DFT results

With HSE06 hybrid DFT, we obtain for cubic MgRhPdZn (F-43m, cubic) a N(E) within ~0.2 eV of EF of 0.199 states/eV per atom and an avg. Fermi velocity vF of 9.157 10⁵ m/s.